We ran PBE0@PBE on a Nb_Ta^× center in NbTaO5 (space group C2/m) (28-atom simulation cell) and found that its calculated largest E_g near the Fermi energy is 4.262 eV and its calculated highest occupied to lowest unoccupied eigenvalue gap is 4.262 eV. We ran r²SCAN on SnHfS2Se2 (space group Pm) (remark: doubtful: it includes the strain energy of another functional's geometry) and found that its E_form is -1.0 eV atom⁻¹. When YAlO3 (space group P3m1) is calculated with HSE06@PBE, the calculated minimum direct energy gap is 4.795 eV. We ran GGA-PBEsol on EuGeN2 (space group P3m1) and found that its mean carrier speed at the Fermi energy is 0.947 10⁵ m/s and its maximum local spin moment is 6.380 Bohr magnetons. When Be3MgO4 (space group Cm) is calculated with r²SCAN (remark: doubtful), the reciprocal of the direction-averaged inverse hole effective mass is 1.660 m₀. We ran RPBE on the NiHfSi(110) surface (space group F-43m) (4.0 Å slab) and found that its E_vac − E_VBM is 3.7 eV. When a Vac_Mo^× center in ordered W0.6Mo0.4N (space group P-6m2) (40-atom supercell, elemental reference states) is calculated with GGA-PBEsol, the ΔE_f is -0.4 eV. When the TiHfGe2Si2(110) surface (space group F222) (10.7 Å slab) is calculated with r²SCAN, the nearest-neighbor distance averaged over all atoms is 2.555 Å, the slab thickness between the outermost nuclei is 10.23 Å and the shortest interatomic distance d_min is 2.396 Å. When the epsilon-tricopper antimonide(100) surface (space group Pmmn) (6.4 Å slab) is calculated with PW91, the E_vac − E_F is 4.4 eV. When a S_Se^× center in a sheet of Mo3Se2S4 (36-atom supercell, elemental reference states) is calculated with PET-MAD-S 1.6+D3(BJ) (machine-learned potential), the ΔE_f is -0.4 eV. When the MnVP(100) surface (space group P4/nmm) (3.5 Å slab) is calculated with GGA-PBE, the D(E) averaged from about 0.2 eV below to about 0.2 eV above E_F is 1.136 states/eV per atom, the spin polarization around the Fermi energy is -14.69 % and the maximum local spin moment is 3.184 Bohr magnetons. When a (100) slab of Pd2CaAs2 (approximately 9 Å thick, indexed in the ordered unit cell, with Sb on the outermost As sites) is calculated with WC, the E_vac − E_F is 4.1 eV.